DFT results

aqueous-phase hydrolysis of the Si–O linkage in Si(CH3)2F-OSiH3, a cluster mimicking a low-dielectric-constant organosilicate, with the assistance of H3PO4, 1 M etchant, 3 more waters treated explicitly, associative channel by ωB97M-V/SMD//B3LYP-D4 (remark: this method missed its lab check) => gas-phase electronic energy component of the Gibbs free energy of activation at 25 °C -19.6 kJ/mol, continuum solvation contribution to the Gibbs energy of activation at 25 °C 52.7 kJ/mol, ΔZPE term of the free-energy barrier ΔG‡ at 25 °C -0.7 kJ/mol, ΔH_therm contribution to ΔG‡(25 °C) -2.8 kJ/mol, activation entropy term −TΔS‡ at 25 °C 61.2 kJ/mol
the aqueous cleavage of the Si-P bond of SiF3-PH2 (a cluster model of phosphorus-doped silicon) by OH⁻, 3 further explicit waters, etchant at 1 mol/L, associative path by ωB97M-V/SMD//B3LYP-D4 (remark: this method missed its lab check) => gas-phase electronic energy component of the Gibbs free energy of activation at 25 °C 43.0 kJ/mol, continuum solvation contribution to the Gibbs energy of activation at 25 °C 24.5 kJ/mol, ΔZPE term of the free-energy barrier ΔG‡ at 25 °C -10.0 kJ/mol, ΔH_therm contribution to ΔG‡(25 °C) 0.2 kJ/mol, activation entropy term −TΔS‡ at 25 °C -1.5 kJ/mol
the aqueous cleavage of the Y-O bond of Y(OH)2(H2O)-OY(OH)2(H2O) (a cluster model of Y2O3) by F⁻, 3 further explicit waters, etchant at 1 mol/L, a path on which the metal first binds the new group by ωB97M-V/SMD//B3LYP-D4 (remark: this method missed its lab check; rough, as its top isn't a saddle; the metal has fewer neighbors than in many solids, so may react far more easily than its film; the metal may hold too few waters; ωB97M-V's barriers on metals are below measured ones; forms with a further bridge, which can be much lower, were left out) => gas-phase electronic energy component of the Gibbs free energy of activation at 25 °C 62.7 kJ/mol, continuum solvation contribution to the Gibbs energy of activation at 25 °C -23.6 kJ/mol, ΔZPE term of the free-energy barrier ΔG‡ at 25 °C -5.8 kJ/mol, ΔH_therm contribution to ΔG‡(25 °C) 3.2 kJ/mol, activation entropy term −TΔS‡ at 25 °C -7.4 kJ/mol
Ta–O bond-breaking reaction of the Ta2O5 model cluster TaO(OH)2-OTaO(OH)2 with AcOH in water, 3 extra explicit H2O, [etchant] = 1 M, incoming ligand coordinates to the metal first by ωB97M-V/SMD//B3LYP-D4 (remark: this method missed its lab check; the metal has fewer neighbors than in many solids, so may react far more easily than its film; the metal may hold too few waters; ωB97M-V's barriers on metals are below measured ones; forms with a further bridge, which can be much lower, were left out) => gas-phase electronic energy component of the Gibbs free energy of activation at 25 °C 34.2 kJ/mol, continuum solvation contribution to the Gibbs energy of activation at 25 °C 16.4 kJ/mol, ΔZPE term of the free-energy barrier ΔG‡ at 25 °C 1.2 kJ/mol, ΔH_therm contribution to ΔG‡(25 °C) -2.5 kJ/mol, activation entropy term −TΔS‡ at 25 °C 4.1 kJ/mol
acid hydrolysis of the Ta–O bond in the Ta2O5 cluster model TaO(OH)2-OTaO(OH)2 by aqueous H3O⁺, 6 extra explicit H2O, [etchant] = 1 M, hydrolysis pathway by ωB97M-V/SMD//B3LYP-D4 (remark: this method missed its lab check; the metal has fewer neighbors than in many solids, so may react far more easily than its film; the metal may hold too few waters; ωB97M-V's barriers on metals are below measured ones; forms with a further bridge, which can be much lower, were left out) => gas-phase electronic energy component of the Gibbs free energy of activation at 25 °C 122.4 kJ/mol, continuum solvation contribution to the Gibbs energy of activation at 25 °C -52.7 kJ/mol, ΔZPE term of the free-energy barrier ΔG‡ at 25 °C -0.4 kJ/mol, ΔH_therm contribution to ΔG‡(25 °C) -0.3 kJ/mol, activation entropy term −TΔS‡ at 25 °C -2.8 kJ/mol
aqueous cleavage of the In-O bond of In(OH)2(H2O)-OSn(OH)3 (a cluster model of an oxide of In, Ga, Zn or Sn, such as IGZO or ITO) by oxalic acid, 3 extra explicit H2O, [etchant] = 1 M, incoming ligand coordinates to the metal first by ωB97M-V/SMD//B3LYP-D4 (remark: this method missed its lab check; a lower path may exist; the metal has fewer neighbors than in many solids, so may react far more easily than its film; the metal may hold too few waters; ωB97M-V's barriers on metals are below measured ones; forms with a further bridge, which can be much lower, were left out) => gas-phase electronic energy component of the Gibbs free energy of activation at 25 °C -41.2 kJ/mol, continuum solvation contribution to the Gibbs energy of activation at 25 °C 176.4 kJ/mol, ΔZPE term of the free-energy barrier ΔG‡ at 25 °C -1.4 kJ/mol, ΔH_therm contribution to ΔG‡(25 °C) -0.3 kJ/mol